Simulation summary

* Sc6Ru7Ga16 [Fm-3m, No. 225], Ga and Sc on each other's sites, charge: 0: DFT-r2SCAN (remark: ends as another defect, in which an exchanged atom lies far from the site that it was given) energy cost of swapping two nearby atoms -0.20 eV
* Ba2SrWO6 [R-3, No. 148], (01-12) surface plane, terminated by O over 2 Ba and, on the other side, terminated by 2 O over SrW: DFT-r2SCAN average surface energy 0.88 J/m2, energy of filled surface states above the top of the valence band 0.54 eV, mean tensile surface stress τ (in-plane average) 1.1 N/m
* delafossite KCeS2, (10-14) surface plane, terminated by S over KCe: r2SCAN+rVV10 direction-averaged surface stress (tensile positive) 0.5 N/m
* La2Te [I4/mmm, No. 139], (101) surface plane, terminated by a half layer of La over La and Te: r2SCAN+rVV10 direction-averaged surface stress (tensile positive) 1.0 N/m
* B-Nb2O5, tin substituting for niobium: DD-RSH-CAM ZPL energy for electron capture by the 0 charge state 2.94 eV, E_rel (e⁻ capture at q = 0) 1.68 eV, average phonon energy ⟨ħω⟩ for electron trapping at a defect of charge 0 50 meV, S (Huang–Rhys, lower bound) for e⁻ capture at q = 0 33.6, classical barrier for nonradiative electron capture in the 0 charge state 0.24 eV, emission peak energy for radiative electron capture in charge state 0 1.26 eV
* SrAl4O7 [C2/c, No. 15], chlorine substituting for oxygen, 4e Wyckoff site, (x, y, z) = (0, 0.47, 0.25): DFT-HSE06 (remark: further charges may be stable) transition level ε(+1/-1) measured from the VBM 5.42 eV, transition level ε(+1/-1) measured down from the CBM 0.12 eV
* HfO2 [Pca2_1, No. 29], tantalum–aluminum complex (Ta_Hf–Al_Hf): DFT-HSE06 (remark: some electrons of Al_Hf–Ta_Hf(-8) may be the host's own; Al_Hf–Ta_Hf(-8) may not be converged) metastable transition level ε(-7/-8) measured from the VBM 5.85 eV, metastable transition level ε(-7/-8) measured down from the CBM 0.24 eV
* CH7CuN9 [C2/c, No. 15], neutral hydrogen vacancy, 8f position, fractional coordinates 0.19, 0.14, 0.37, hydrogen-rich environment: r2SCAN+rVV10 unrelaxed formation energy E_f 2.64 eV, variation of the total magnetic moment 1 μ_B
* La2MgO4 [I4/mmm, No. 139], (101) surface plane, terminated by a half layer of MgO over O: DFT-r2SCAN theoretical energy gap at the surface 2.87 eV
* Na4AgF5 [Immm, No. 71], silver vacancy: r2SCAN with HSE06 band edges (remark: further charges may be stable; Its formation energy is below zero at every Fermi level, so either the crystal takes up this defect in bulk, or a competing phase that would limit it isn't listed) ZPL energy for electron capture by the 0 charge state 1.72 eV, E_rel (e⁻ capture at q = 0) 1.68 eV, average phonon energy ⟨ħω⟩ for electron trapping at a defect of charge 0 46 meV, S (Huang–Rhys, lower bound) for e⁻ capture at q = 0 36.7, classical barrier for nonradiative electron capture in the 0 charge state 0.00 eV
* ordered Cd0.25Zn0.75Se [Amm2, No. 38], zinc self-interstitial: DFT-HSE06 (remark: further charges may be stable) transition level ε(+2/+1) measured from the VBM 1.95 eV, transition level ε(+2/+1) measured down from the CBM 0.08 eV, transition level ε(+1/0) measured from the VBM 2.01 eV, transition level ε(+1/0) measured down from the CBM 0.02 eV
* GdAl [Cmcm, No. 63], (110) surface plane, terminated by Gd over Al: DFT-r2SCAN surface formation energy 1.24 J/m2
* BiAl2Se4 [P4/nnc], interstitial H, in the growth that favours it most: r2SCAN+rVV10 with HSE06 band edges energy of defect formation with the Fermi level at the gap centre 1.74 eV
* diamond cubic Si, platinum–arsenic complex (Pt_Si–As_Si): DFT-HSE06 transition level ε(+1/0) measured from the VBM 0.60 eV, transition level ε(+1/0) measured down from the CBM 0.54 eV, transition level ε(0/-1) measured from the VBM 1.00 eV, transition level ε(0/-1) measured down from the CBM 0.14 eV
* SnO2 [P4_2/mnm, No. 136], Cl_i migration, rutile, q = -1: DFT-r2SCAN Em along [0 0 1] 0.20 eV, upper bound for the barrier height of long-range 3-D migration 1.20 eV
* CdTe0.486Se0.514 [F-43m], random alloy: DFT-HSE06 theoretical fundamental gap including spin–orbit effects 1.22 eV, theoretical band-gap bowing 0.50 eV, bowing parameter with spin-orbit coupling 0.55 eV
* delta-Sb2Te, dilute Al solute: r2SCAN+rVV10 (remark: it replaces Sb; with a chemical potential of 0.0 eV for the replaced atom) dissolution energy from the elemental solute -0.59 eV
* YCo3O6 [C2/m, No. 12], vanadium substituting for cobalt, 4h site at (0, 0.17, 0.5): r2SCAN with HSE06 band edges number of unpaired spins in charge state +2 0.00, number of unpaired spins in charge state +1 1, number of unpaired spins in charge state 0 2, number of unpaired spins in charge state -1 5, number of unpaired spins in charge state -3 5
* CuNbO3 [C2/m, No. 12]: r2SCAN with HSE06 band edges p-type pinning energy E_pin(p) − E_VBM 0.47 eV, depth of the n-type pinning level below EC 0.80 eV
* Cr3SeBr7 [P3m1, No. 156]: r2SCAN+U+rVV10 volume magnetization μ0M 0.37 T
* PrRe4Si2 [Cmmm, No. 65], (010) surface plane, terminated by a half layer of Pr over Si: DFT-r2SCAN direction-averaged surface stress (tensile positive) 0.3 N/m
* hexagonal BN, nitrogen–nitrogen complex (N_B–N_B): DFT-HSE06 (remark: shallow levels aren't counted) q_max (most positive stable charge) 2 e
* 4H-SiC [P63mc], As on Si's site next to interstitial C: DFT-HSE06 (remark: shallow levels aren't counted) q_max (most positive stable charge) 3 e, minimum stable charge -1 e
* α-quartz SiO2 [P3_221, No. 154], magnesium–fluorine complex (Mg_Si–F_O): DFT-HSE06 (remark: the host may rearrange around F_O–Mg_Si(+2); the host may rearrange around F_O–Mg_Si(+1)) transition level ε(+2/+1) measured from the VBM 0.49 eV, transition level ε(+2/+1) measured down from the CBM 7.29 eV
* Sr2MgBiSb [Cmc2_1, No. 36], lithium substituting for magnesium: r2SCAN+rVV10 with HSE06 band edges transition level ε(0/-1) measured from the VBM 0.03 eV, transition level ε(0/-1) measured down from the CBM 1.15 eV
* cubic Y2O3, nitrogen–germanium complex (N_O–Ge_Y): DFT-r2SCAN association energy for Ge_Y⁺¹ + N_O⁺³ ⇌ (Ge_Y-N_O)⁺⁴ (energy released on pairing) 1.01 eV, association energy for Ge_Y⁺¹ + N_O⁺² ⇌ (Ge_Y-N_O)⁺³ (energy released on pairing) 1.14 eV, association energy for Ge_Y⁺¹ + N_O⁰ ⇌ (Ge_Y-N_O)⁺¹ (energy released on pairing) 1.04 eV, association energy for Ge_Y⁺¹ + N_O⁻¹ ⇌ (Ge_Y-N_O)⁰ (energy released on pairing) 1.37 eV, association energy for Ge_Y⁻¹ + N_O⁻¹ ⇌ (Ge_Y-N_O)⁻² (energy released on pairing) 0.44 eV
* Cu2WO4 [P-1, No. 2], self-trapped hole: DFT-r2SCAN self-trapping energy EST 0.15 eV
* Heusler Rh2MnAl, (111) surface plane, terminated by a half layer of Rh over Al: DFT-r2SCAN workfunction 4.54 eV
* ordered MgTe0.5S0.5 [I-42d, No. 122], (110) surface plane, terminated by Mg over TeS, from the bulk band edges: r2SCAN+rVV10 electron affinity χ 3.01 eV
* MgHfO3 [R3c], Mg migration by the vacancy mechanism, charge: 2, path: the easiest: HSE06 on a learned potential's paths E_mig 2.88 eV
* GdNi4B [P6/mmm, No. 191], (10-10) surface plane, terminated by NiB over 4 Ni: DFT-r2SCAN workfunction 5.08 eV
* Mg6SeS5 [C2/m, No. 12], aluminum substituting for magnesium, 8j site at (0.24, 0.33, 0.75): r2SCAN with HSE06 band edges number of unpaired spins in charge state +1 0.00, number of unpaired spins in charge state 0 1, number of unpaired spins in charge state -1 0.00